Relaxed structures from a DFT study of interstitial B at the coincidence interface of NiAl(110) with N-terminated wurtzite AlN(000-1)

They can include metastable forms and reference structures, such as a clean host or a free molecule. Learned potentials proposed many of the starting structures, and made any amorphous part.

A slab (Al98BN44Ni54, net moment 3.8 μB), relaxed in r2SCAN with the first 38 atoms held:
197
Lattice="0 8.0993 0 -11.4542 0 0 0 0 35.66" pbc="T T F"
N -9.78 0.406 13.835
N -4.585 1.871 13.835
N -7.696 2.583 13.781
N -10.831 3.317 13.76
N -2.509 4.079 13.802
N -5.62 4.825 13.829
N -8.712 5.543 13.826
N -0.382 6.274 13.809
N -3.549 7.023 13.772
N -6.683 7.758 13.758
N -1.451 1.138 13.863
Al -2.155 5.847 14.304
Al -3.206 0.655 14.429
Al -6.334 1.389 14.372
Al -9.443 2.183 14.405
Al -10.458 5.036 14.375
Al -5.301 6.611 14.374
Al -1.115 2.923 14.454
Al -4.247 3.633 14.496
Al -7.349 4.309 14.469
Al -8.4 7.311 14.474
Al -0.059 8.02 14.504
Ni -9.267 3.592 16.743
Ni -6.362 7.704 16.664
Ni -3.523 7.71 16.779
Al -7.821 1.606 16.923
Al -4.938 1.633 16.898
Al -2.098 1.623 16.938
Ni -6.432 3.643 16.889
Ni -0.684 3.629 16.87
Ni -3.584 3.658 16.941
Ni -9.199 7.661 16.92
Al -10.706 1.596 16.952
Al -10.674 5.668 17.004
Al -7.819 5.661 16.959
Al -4.978 5.652 16.973
Al -2.094 5.662 17.019
Ni -0.631 7.693 16.954
B -2.838 2.42 6.19
N -3.155 0.988 6.443
N -3.964 3.447 6.419
N -6.382 1.41 6.54
N -1.419 2.872 6.455
N -10.547 5.085 6.519
N -5.211 6.604 6.511
N -0.035 8.094 6.525
N -9.506 2.21 6.609
N -7.292 4.369 6.575
N -2.152 6.022 6.607
N -8.412 7.288 6.614
Al -5.462 4.834 6.841
Al -10.992 3.376 6.87
Al -8.816 5.49 6.925
Al -0.364 6.359 6.896
Al -3.53 7.203 6.865
Al -6.605 7.746 6.903
Al -9.815 0.398 6.974
Al -7.684 2.573 6.957
Al -1.35 1.058 7.056
Al -4.746 1.857 7.051
Al -2.459 4.329 7.097
N -10.877 3.306 8.842
N -5.578 4.771 8.804
N -9.753 0.396 8.906
N -1.453 1.136 8.946
N -4.591 1.872 8.941
N -7.73 2.621 8.893
N -8.724 5.527 8.865
N -0.397 6.297 8.921
N -3.519 7.094 8.873
N -6.675 7.73 8.89
N -2.494 4.128 8.969
Al -5.265 6.565 9.324
Al -6.352 1.402 9.394
Al -9.468 2.163 9.417
Al -7.335 4.368 9.4
Al -10.496 5.083 9.355
Al -2.146 5.907 9.432
Al -8.403 7.289 9.422
Al -0.057 8.048 9.429
Al -3.202 0.714 9.468
Al -1.14 2.897 9.46
Al -4.238 3.626 9.455
N -6.335 1.437 11.333
N -9.456 2.178 11.336
N -7.351 4.388 11.33
N -10.476 5.109 11.321
N -5.284 6.583 11.298
N -8.423 7.32 11.343
N -3.204 0.727 11.383
N -1.132 2.917 11.364
N -4.256 3.656 11.363
N -2.158 5.881 11.37
N -0.072 8.081 11.365
Al -6.67 7.768 11.829
Al -9.783 0.419 11.902
Al -1.451 1.159 11.924
Al -4.596 1.899 11.896
Al -7.705 2.626 11.855
Al -10.833 3.358 11.861
Al -2.508 4.109 11.882
Al -5.62 4.845 11.899
Al -8.734 5.563 11.884
Al -0.39 6.311 11.864
Al -3.553 7.057 11.853
Ni -9.24 1.586 18.946
Ni -6.389 1.63 18.948
Al -10.67 3.628 18.893
Al -7.84 3.628 18.891
Al -4.98 3.64 18.932
Al -2.098 3.641 18.926
Al -10.669 7.684 18.941
Al -7.789 7.687 18.892
Al -4.976 7.698 18.853
Al -2.121 7.695 18.911
Ni -3.549 1.632 18.978
Ni -0.672 1.609 18.973
Ni -6.403 5.649 19.004
Ni -9.223 5.662 18.997
Ni -3.56 5.671 18.975
Ni -0.651 5.666 18.977
Ni -9.248 3.633 20.929
Ni -0.658 3.637 20.934
Ni -6.388 7.688 20.926
Ni -3.546 7.69 20.931
Al -10.68 1.612 20.96
Al -7.822 1.609 20.961
Al -4.969 1.613 20.965
Al -2.101 1.614 20.971
Ni -6.405 3.638 20.971
Ni -3.535 3.642 20.97
Al -10.68 5.66 20.985
Al -7.826 5.663 21
Al -4.965 5.666 20.987
Al -2.097 5.665 20.98
Ni -9.239 7.687 20.975
Ni -0.668 7.69 20.959
Ni -9.254 1.596 22.976
Ni -6.393 1.619 22.971
Ni -3.541 1.618 22.976
Ni -0.655 1.602 22.976
Al -10.679 3.636 22.981
Al -7.843 3.633 22.989
Al -4.972 3.637 22.993
Al -2.075 3.64 22.985
Ni -6.396 5.645 23.006
Ni -9.265 5.672 23.029
Ni -3.532 5.652 22.997
Ni -0.65 5.671 23.011
Al -10.682 7.685 22.992
Al -7.809 7.686 22.999
Al -4.972 7.686 22.987
Al -2.109 7.684 22.986
Al -10.679 1.642 25.008
Al -7.815 1.607 24.989
Al -4.985 1.622 25.012
Al -2.111 1.611 24.951
Ni -9.237 3.634 25.023
Ni -6.437 3.647 25.034
Ni -3.533 3.646 24.987
Ni -0.629 3.636 25.029
Al -7.821 5.673 25.018
Al -4.976 5.672 25.018
Al -2.094 5.677 24.999
Ni -9.261 7.686 25.034
Ni -3.569 7.693 25.028
Ni -0.629 7.687 25.016
Al -10.677 5.626 25.076
Ni -6.394 7.695 25.058
Ni -9.27 1.586 26.932
Ni -0.711 1.635 26.917
Ni -3.509 1.614 26.969
Ni -6.427 1.668 27.029
Al -4.937 3.662 26.974
Al -2.095 3.667 26.963
Ni -9.183 5.714 27.022
Ni -6.44 5.67 27.038
Ni -3.54 5.714 27.007
Ni -0.679 5.694 27.029
Al -2.088 7.706 26.977
Ni -10.608 3.663 27.11
Al -10.638 7.696 27.112
Al -7.828 7.742 27.11
Al -5.035 7.718 27.13
Al -7.941 3.566 27.151
Al -10.779 1.824 28.825
Ni -6.197 3.733 28.888
Ni -3.487 3.685 28.912
Ni -0.831 3.694 28.883
Ni -3.461 7.733 28.909
Ni -0.74 7.74 28.895
Al -4.913 1.663 29.024
Al -10.663 5.523 28.967
Al -7.891 5.432 29.06
Al -4.91 5.719 29.1
Al -2.112 1.65 29.152
Al -2.1 5.723 29.172

A slab (Al98BN44Ni54, net moment 3.8 μB), relaxed in r2SCAN with the first 38 atoms held:
197
Lattice="0 8.0993 0 -11.4542 0 0 0 0 35.66" pbc="T T F"
N -9.78 0.406 13.835
N -4.585 1.871 13.835
N -7.696 2.583 13.781
N -10.831 3.317 13.76
N -2.509 4.079 13.802
N -5.62 4.825 13.829
N -8.712 5.543 13.826
N -0.382 6.274 13.809
N -3.549 7.023 13.772
N -6.683 7.758 13.758
N -1.451 1.138 13.863
Al -2.155 5.847 14.304
Al -3.206 0.655 14.429
Al -6.334 1.389 14.372
Al -9.443 2.183 14.405
Al -10.458 5.036 14.375
Al -5.301 6.611 14.374
Al -1.115 2.923 14.454
Al -4.247 3.633 14.496
Al -7.349 4.309 14.469
Al -8.4 7.311 14.474
Al -0.059 8.02 14.504
Ni -9.267 3.592 16.743
Ni -6.362 7.704 16.664
Ni -3.523 7.71 16.779
Al -7.821 1.606 16.923
Al -4.938 1.633 16.898
Al -2.098 1.623 16.938
Ni -6.432 3.643 16.889
Ni -0.684 3.629 16.87
Ni -3.584 3.658 16.941
Ni -9.199 7.661 16.92
Al -10.706 1.596 16.952
Al -10.674 5.668 17.004
Al -7.819 5.661 16.959
Al -4.978 5.652 16.973
Al -2.094 5.662 17.019
Ni -0.631 7.693 16.954
B -3.88 5.367 6.194
N -4.195 3.934 6.442
N -5.003 6.393 6.426
N -6.254 1.449 6.5
N -1.076 2.942 6.537
N -7.424 4.354 6.525
N -2.46 5.819 6.461
N -0.135 8.028 6.505
N -3.193 0.866 6.599
N -9.455 2.134 6.618
N -10.547 5.155 6.612
N -8.335 7.315 6.576
Al -6.506 7.782 6.843
Al -9.861 0.335 6.921
Al -1.4 1.204 6.889
Al -4.576 2.05 6.855
Al -7.645 2.592 6.896
Al -0.576 6.323 6.871
Al -10.856 3.344 6.986
Al -5.791 4.801 7.046
Al -8.724 5.516 6.951
Al -2.392 4.007 7.063
Al -3.498 7.272 7.106
N -0.46 6.253 8.845
N -6.621 7.718 8.81
N -9.773 0.373 8.863
N -1.443 1.138 8.905
N -4.557 1.937 8.854
N -7.712 2.577 8.884
N -10.791 3.342 8.921
N -5.638 4.814 8.936
N -8.77 5.564 8.887
N -2.498 4.085 8.955
N -3.532 7.075 8.979
Al -6.3 1.415 9.32
Al -3.188 0.76 9.438
Al -9.436 2.13 9.421
Al -1.101 2.886 9.418
Al -7.397 4.345 9.4
Al -10.504 5.114 9.424
Al -5.28 6.565 9.447
Al -8.385 7.311 9.395
Al -0.089 8.032 9.363
Al -4.251 3.652 9.463
Al -2.172 5.844 9.466
N -6.313 1.434 11.296
N -9.45 2.158 11.34
N -1.12 2.914 11.348
N -7.379 4.381 11.339
N -8.408 7.333 11.322
N -0.077 8.064 11.329
N -3.202 0.739 11.369
N -4.257 3.661 11.372
N -10.487 5.13 11.35
N -2.158 5.867 11.381
N -5.295 6.596 11.354
Al -7.7 2.611 11.844
Al -6.671 7.789 11.849
Al -9.79 0.409 11.894
Al -1.445 1.16 11.905
Al -4.59 1.903 11.895
Al -10.826 3.354 11.852
Al -2.502 4.09 11.886
Al -5.638 4.837 11.899
Al -8.732 5.575 11.887
Al -0.4 6.317 11.887
Al -3.547 7.069 11.854
Ni -9.24 1.586 18.946
Ni -6.389 1.629 18.948
Al -10.67 3.628 18.893
Al -7.84 3.628 18.891
Al -4.98 3.64 18.932
Al -2.098 3.641 18.926
Al -10.669 7.684 18.941
Al -7.79 7.687 18.893
Al -4.976 7.698 18.853
Al -2.122 7.695 18.91
Ni -3.549 1.633 18.978
Ni -0.672 1.609 18.973
Ni -6.403 5.649 19.003
Ni -9.223 5.662 18.997
Ni -3.56 5.671 18.975
Ni -0.651 5.666 18.977
Ni -9.248 3.633 20.929
Ni -0.658 3.637 20.934
Ni -6.388 7.688 20.927
Ni -3.546 7.69 20.931
Al -10.68 1.612 20.96
Al -7.822 1.609 20.961
Al -4.969 1.613 20.965
Al -2.101 1.614 20.971
Ni -6.405 3.638 20.971
Ni -3.535 3.642 20.97
Al -10.68 5.66 20.985
Al -7.826 5.663 21
Al -4.965 5.666 20.987
Al -2.097 5.665 20.98
Ni -9.239 7.687 20.975
Ni -0.668 7.69 20.959
Ni -9.254 1.596 22.976
Ni -6.393 1.619 22.971
Ni -3.541 1.618 22.976
Ni -0.655 1.602 22.976
Al -10.679 3.636 22.981
Al -7.843 3.633 22.989
Al -4.972 3.637 22.993
Al -2.075 3.64 22.985
Ni -6.396 5.645 23.006
Ni -9.265 5.671 23.029
Ni -3.532 5.652 22.997
Ni -0.65 5.67 23.011
Al -10.682 7.685 22.992
Al -7.809 7.686 23
Al -4.972 7.686 22.987
Al -2.109 7.684 22.986
Al -10.679 1.642 25.008
Al -7.815 1.607 24.989
Al -4.985 1.622 25.012
Al -2.111 1.611 24.951
Ni -9.237 3.634 25.023
Ni -6.437 3.647 25.034
Ni -3.533 3.646 24.987
Ni -0.629 3.636 25.029
Al -7.821 5.673 25.018
Al -4.976 5.671 25.018
Al -2.094 5.676 24.999
Ni -9.261 7.686 25.034
Ni -3.569 7.693 25.028
Ni -0.629 7.687 25.016
Al -10.677 5.626 25.076
Ni -6.394 7.695 25.058
Ni -9.27 1.586 26.932
Ni -0.711 1.636 26.917
Ni -3.509 1.614 26.969
Ni -6.427 1.668 27.029
Al -4.937 3.662 26.974
Al -2.095 3.667 26.963
Ni -9.183 5.714 27.022
Ni -6.44 5.67 27.038
Ni -3.54 5.714 27.007
Ni -0.679 5.694 27.029
Al -2.088 7.706 26.977
Ni -10.608 3.663 27.109
Al -10.638 7.696 27.112
Al -7.828 7.742 27.11
Al -5.035 7.718 27.13
Al -7.941 3.566 27.151
Al -10.779 1.823 28.825
Ni -6.197 3.732 28.888
Ni -3.488 3.685 28.912
Ni -0.831 3.694 28.882
Ni -3.461 7.733 28.909
Ni -0.74 7.74 28.895
Al -4.912 1.663 29.024
Al -10.663 5.523 28.967
Al -7.892 5.431 29.06
Al -4.911 5.719 29.1
Al -2.112 1.65 29.152
Al -2.1 5.723 29.171

A slab (Al98BN44Ni54, net moment 3.8 μB), relaxed in r2SCAN with the first 38 atoms held:
197
Lattice="0 8.0993 0 -11.4542 0 0 0 0 35.66" pbc="T T F"
N -9.78 0.406 13.835
N -4.585 1.871 13.835
N -7.696 2.583 13.781
N -10.831 3.317 13.76
N -2.509 4.079 13.802
N -5.62 4.825 13.829
N -8.712 5.543 13.826
N -0.382 6.274 13.809
N -3.549 7.023 13.772
N -6.683 7.758 13.758
N -1.451 1.138 13.863
Al -2.155 5.847 14.304
Al -3.206 0.655 14.429
Al -6.334 1.389 14.372
Al -9.443 2.183 14.405
Al -10.458 5.036 14.375
Al -5.301 6.611 14.374
Al -1.115 2.923 14.454
Al -4.247 3.633 14.496
Al -7.349 4.309 14.469
Al -8.4 7.311 14.474
Al -0.059 8.02 14.504
Ni -9.267 3.592 16.743
Ni -6.362 7.704 16.664
Ni -3.523 7.71 16.779
Al -7.821 1.606 16.923
Al -4.938 1.633 16.898
Al -2.098 1.623 16.938
Ni -6.432 3.643 16.889
Ni -0.684 3.629 16.87
Ni -3.584 3.658 16.941
Ni -9.199 7.661 16.92
Al -10.706 1.596 16.952
Al -10.674 5.668 17.004
Al -7.819 5.661 16.959
Al -4.978 5.652 16.973
Al -2.094 5.662 17.019
Ni -0.631 7.693 16.954
Al -9.098 3.899 5.544
N -9.434 2.316 6.381
N -7.523 4.378 6.37
N -10.341 5.024 6.353
N -1.144 2.903 6.548
N -5.312 6.594 6.526
N -0.039 8.071 6.497
N -3.202 0.69 6.622
N -6.308 1.473 6.553
N -4.273 3.679 6.599
N -2.116 5.852 6.596
N -8.4 7.427 6.596
Al -9.786 0.504 6.846
Al -0.294 6.309 6.84
Al -1.395 1.145 6.908
Al -5.728 4.873 6.851
Al -6.628 7.825 6.896
Al -4.622 1.879 6.974
Al -2.463 4.049 6.964
Al -3.596 6.996 6.953
Al -7.631 2.563 7.052
Al -10.949 3.338 7.063
Al -8.714 5.735 7.093
N -5.659 4.783 8.831
N -0.374 6.252 8.828
N -9.78 0.45 8.853
N -1.462 1.11 8.887
N -4.541 1.875 8.909
N -7.714 2.622 8.937
N -10.825 3.35 8.944
N -2.52 4.098 8.902
N -3.514 7.014 8.896
N -6.655 7.764 8.918
N -8.742 5.571 8.951
Al -3.185 0.679 9.436
Al -6.306 1.42 9.395
Al -1.145 2.876 9.395
Al -4.26 3.643 9.424
Al -2.128 5.842 9.412
Al -5.293 6.557 9.351
Al -8.409 7.366 9.406
Al -0.062 8.044 9.351
Al -9.452 2.163 9.458
Al -7.37 4.373 9.463
Al -10.482 5.103 9.465
N -6.315 1.449 11.335
N -1.138 2.908 11.332
N -4.256 3.659 11.346
N -2.143 5.862 11.348
N -5.286 6.58 11.311
N -8.426 7.346 11.341
N -0.076 8.07 11.324
N -3.201 0.711 11.362
N -9.452 2.177 11.362
N -7.364 4.393 11.367
N -10.484 5.127 11.371
Al -3.547 7.044 11.844
Al -6.667 7.78 11.825
Al -9.795 0.42 11.903
Al -1.451 1.152 11.903
Al -4.58 1.899 11.891
Al -7.699 2.622 11.867
Al -10.844 3.355 11.859
Al -2.506 4.095 11.875
Al -5.621 4.841 11.905
Al -8.731 5.588 11.898
Al -0.398 6.323 11.886
Al -10.67 3.627 18.89
Al -7.839 3.627 18.889
Al -4.98 3.639 18.93
Al -2.099 3.64 18.923
Al -10.668 7.685 18.943
Al -7.79 7.688 18.895
Al -4.976 7.698 18.855
Al -2.121 7.695 18.912
Ni -9.239 1.586 18.951
Ni -6.388 1.628 18.953
Ni -3.55 1.631 18.983
Ni -0.671 1.606 18.979
Ni -6.403 5.649 19
Ni -9.222 5.661 18.991
Ni -3.561 5.671 18.97
Ni -0.652 5.665 18.973
Ni -9.246 3.634 20.92
Ni -0.66 3.637 20.924
Ni -6.387 7.69 20.932
Ni -3.547 7.691 20.935
Al -10.68 1.613 20.968
Al -7.822 1.609 20.968
Al -4.968 1.613 20.975
Al -2.102 1.614 20.977
Ni -6.401 3.637 20.968
Ni -3.538 3.642 20.965
Al -10.679 5.662 20.978
Al -7.824 5.665 20.995
Al -4.967 5.667 20.983
Al -2.099 5.667 20.973
Ni -9.239 7.69 20.985
Ni -0.669 7.691 20.967
Ni -9.256 1.598 22.993
Ni -6.395 1.62 22.985
Ni -3.535 1.62 22.994
Ni -0.657 1.607 22.993
Al -10.681 3.639 22.961
Al -7.836 3.632 22.975
Al -4.97 3.636 22.993
Al -2.081 3.641 22.973
Ni -6.394 5.648 23.002
Ni -9.262 5.672 23.014
Ni -3.535 5.66 22.986
Ni -0.651 5.678 22.991
Al -10.682 7.688 23.001
Al -7.811 7.689 23.008
Al -4.973 7.688 22.992
Al -2.106 7.689 22.992
Al -10.688 1.649 25.03
Al -7.835 1.604 25.018
Al -4.986 1.609 25.019
Al -2.079 1.603 24.994
Ni -9.233 3.637 24.965
Ni -6.438 3.632 25.028
Ni -3.521 3.628 24.984
Ni -0.652 3.648 24.98
Al -7.819 5.67 25.012
Al -4.974 5.66 25.013
Al -2.102 5.672 24.981
Ni -3.565 7.692 25.028
Ni -0.624 7.693 25.028
Al -10.667 5.64 25.063
Ni -9.264 7.693 25.051
Ni -6.4 7.691 25.067
Ni -9.366 1.58 27.041
Ni -6.438 1.64 27.042
Ni -3.508 1.572 26.97
Al -4.931 3.62 26.966
Al -2.075 3.613 26.96
Ni -10.604 3.753 26.971
Ni -6.428 5.629 27.034
Ni -9.132 5.741 27.04
Ni -3.539 5.657 26.999
Ni -0.715 5.663 26.988
Al -2.102 7.668 26.977
Ni -0.605 1.561 27.093
Al -7.947 3.545 27.114
Al -10.656 7.642 27.141
Al -7.821 7.742 27.125
Al -5.03 7.673 27.13
B -10.693 2.379 28.25
Ni -0.739 3.471 28.853
Ni -3.477 3.573 28.902
Ni -6.206 3.657 28.873
Al -10.679 5.422 28.927
Ni -0.83 7.517 28.905
Ni -3.473 7.626 28.921
Al -4.922 1.578 29.022
Al -2.129 1.521 29.139
Al -7.885 5.373 29.064
Al -4.902 5.626 29.097
Al -2.098 5.552 29.162

A slab (Al98N44Ni54, net moment 3.8 μB), relaxed in r2SCAN with the first 38 atoms held:
196
Lattice="0 8.0993 0 -11.4542 0 0 0 0 35.66" pbc="T T F"
N -9.78 0.406 13.835
N -4.585 1.871 13.835
N -7.696 2.583 13.781
N -10.831 3.317 13.76
N -2.509 4.079 13.802
N -5.62 4.825 13.829
N -8.712 5.543 13.826
N -0.382 6.274 13.809
N -3.549 7.023 13.772
N -6.683 7.758 13.758
N -1.451 1.138 13.863
Al -2.155 5.847 14.304
Al -3.206 0.655 14.429
Al -6.334 1.389 14.372
Al -9.443 2.183 14.405
Al -10.458 5.036 14.375
Al -5.301 6.611 14.374
Al -1.115 2.923 14.454
Al -4.247 3.633 14.496
Al -7.349 4.309 14.469
Al -8.4 7.311 14.474
Al -0.059 8.02 14.504
Ni -9.267 3.592 16.743
Ni -6.362 7.704 16.664
Ni -3.523 7.71 16.779
Al -7.821 1.606 16.923
Al -4.938 1.633 16.898
Al -2.098 1.623 16.938
Ni -6.432 3.643 16.889
Ni -0.684 3.629 16.87
Ni -3.584 3.658 16.941
Ni -9.199 7.661 16.92
Al -10.706 1.596 16.952
Al -10.674 5.668 17.004
Al -7.819 5.661 16.959
Al -4.978 5.652 16.973
Al -2.094 5.662 17.019
Ni -0.631 7.693 16.954
Al -9.098 3.899 5.544
N -9.434 2.316 6.38
N -7.523 4.378 6.37
N -10.341 5.023 6.353
N -1.144 2.903 6.548
N -5.312 6.594 6.525
N -0.039 8.071 6.496
N -3.202 0.691 6.621
N -6.308 1.473 6.554
N -4.273 3.679 6.599
N -2.116 5.852 6.596
N -8.4 7.427 6.596
Al -9.786 0.503 6.845
Al -0.294 6.31 6.839
Al -1.395 1.145 6.908
Al -5.728 4.873 6.851
Al -6.629 7.825 6.896
Al -4.621 1.878 6.974
Al -2.463 4.049 6.964
Al -3.596 6.997 6.953
Al -7.631 2.563 7.052
Al -10.949 3.338 7.063
Al -8.714 5.735 7.093
N -5.659 4.783 8.831
N -0.374 6.252 8.828
N -9.78 0.45 8.852
N -1.461 1.11 8.886
N -4.541 1.875 8.909
N -7.714 2.622 8.937
N -10.825 3.35 8.944
N -2.52 4.097 8.902
N -3.514 7.014 8.896
N -6.655 7.763 8.918
N -8.742 5.571 8.951
Al -3.185 0.679 9.435
Al -6.306 1.42 9.394
Al -1.145 2.876 9.395
Al -4.26 3.643 9.424
Al -2.128 5.842 9.412
Al -5.293 6.557 9.351
Al -8.409 7.366 9.406
Al -0.062 8.044 9.351
Al -9.452 2.163 9.458
Al -7.37 4.373 9.463
Al -10.482 5.103 9.465
N -6.315 1.449 11.335
N -1.138 2.908 11.332
N -4.256 3.659 11.347
N -2.143 5.862 11.348
N -5.286 6.58 11.311
N -8.426 7.346 11.341
N -0.076 8.07 11.324
N -3.201 0.71 11.362
N -9.452 2.177 11.362
N -7.364 4.392 11.367
N -10.484 5.127 11.371
Al -3.547 7.044 11.844
Al -6.667 7.78 11.825
Al -9.795 0.42 11.903
Al -1.451 1.152 11.902
Al -4.58 1.899 11.891
Al -7.699 2.622 11.867
Al -10.844 3.355 11.859
Al -2.506 4.095 11.875
Al -5.62 4.841 11.904
Al -8.731 5.588 11.898
Al -0.398 6.323 11.886
Ni -9.241 1.588 18.947
Al -10.671 3.629 18.891
Al -7.839 3.629 18.89
Al -4.979 3.641 18.932
Al -2.099 3.642 18.925
Al -10.67 7.686 18.941
Al -7.788 7.689 18.894
Al -4.975 7.7 18.856
Al -2.122 7.697 18.91
Ni -6.387 1.631 18.953
Ni -3.548 1.633 18.985
Ni -0.672 1.61 18.974
Ni -9.224 5.664 18.994
Ni -6.401 5.651 19
Ni -3.56 5.672 18.969
Ni -0.652 5.667 18.973
Ni -9.251 3.633 20.924
Ni -0.659 3.64 20.93
Ni -6.385 7.694 20.932
Ni -3.543 7.695 20.936
Al -10.685 1.613 20.966
Al -7.823 1.611 20.963
Al -4.964 1.617 20.977
Al -2.1 1.617 20.98
Ni -6.401 3.639 20.969
Ni -3.533 3.644 20.97
Al -10.681 5.663 20.981
Al -7.825 5.666 20.994
Al -4.965 5.67 20.981
Al -2.096 5.668 20.977
Ni -9.24 7.688 20.974
Ni -0.673 7.689 20.959
Ni -9.261 1.602 22.979
Ni -6.399 1.628 22.982
Ni -3.525 1.626 23.007
Ni -0.659 1.608 22.999
Al -10.681 3.64 22.974
Al -7.842 3.639 22.975
Al -4.97 3.643 22.988
Al -2.073 3.647 22.984
Ni -9.264 5.678 23.021
Ni -6.394 5.655 22.998
Ni -3.534 5.664 22.986
Ni -0.648 5.676 23.009
Al -10.683 7.694 22.988
Al -7.814 7.695 22.998
Al -4.971 7.696 22.987
Al -2.104 7.694 22.991
Al -7.84 1.618 25.006
Al -4.991 1.629 25.012
Al -2.059 1.624 25.021
Al -10.691 1.661 25.031
Ni -3.528 3.643 24.978
Ni -9.232 3.66 24.983
Ni -6.442 3.652 25.014
Ni -0.633 3.669 25.016
Al -7.822 5.685 25.011
Al -4.977 5.68 25.01
Al -2.105 5.688 24.987
Ni -9.271 7.694 25.027
Ni -3.563 7.716 25.023
Ni -0.62 7.691 25.01
Al -10.667 5.643 25.074
Ni -6.404 7.706 25.051
Ni -9.296 1.614 26.917
Ni -3.536 1.605 26.966
Ni -6.435 1.666 27.032
Al -4.946 3.662 26.957
Al -2.103 3.654 26.95
Ni -9.178 5.742 27.028
Ni -6.449 5.668 27.029
Ni -3.544 5.707 26.988
Ni -0.693 5.698 26.987
Al -2.086 7.723 26.964
Ni -0.576 1.659 27.1
Al -7.942 3.58 27.108
Ni -10.605 3.69 27.056
Al -10.657 7.729 27.134
Al -5.041 7.705 27.12
Al -7.834 7.76 27.105
Ni -0.82 3.63 28.811
Ni -3.517 3.621 28.896
Ni -6.219 3.693 28.87
Al -10.688 5.476 28.91
Ni -0.825 7.594 28.884
Ni -3.474 7.685 28.901
Al -4.924 1.616 29.025
Al -2.094 1.596 29.098
Al -7.899 5.401 29.052
Al -2.12 5.619 29.147
Al -4.914 5.674 29.084
